DFT results

According to HSE, the (11-20) surface plane of Hg2Zn2S3Te (space group P3m1) (film 4.0 angstroms in thickness) has a calculated electronic band gap of 2.92 eV. According to BEEF-vdW, the (100) surface of SrCaTi2O6 (space group I-42m) (5.4 Å film) has a calculated electronic band gap of 3.18 eV. According to r²SCAN, Ca4Bi3SbO14 (space group C2/m) has a calculated electronic band gap of 0.93 eV. According to HISS, RbLiBr2 (space group Immm) has a calculated electronic band gap of 5.90 eV. According to HSE12, Ti3ZnAl (space group Cmcm) has a calculated electronic band gap of 0.00 eV. Measurements on bulk Zr5Ga3 (phase not stated) find a band gap of 0 eV (a metal, no gap). At the GGA-PBEsol level, the (101) surface plane of Zr5Ga3 (space group I4/mcm) (film 11.9 angstroms in thickness) shows a calculated electronic band gap of 0.00 eV. At the r²SCAN+SOC level, the (100) surface plane of ThAsS (space group P4/nmm) (film 9.9 angstroms in thickness) shows a calculated electronic band gap of 0.00 eV. According to GGA-PBEsol, the (110) surface plane of BeZnTe2 (space group I-42d) (film 4.1 angstroms in thickness) has a calculated electronic band gap of 2.55 eV.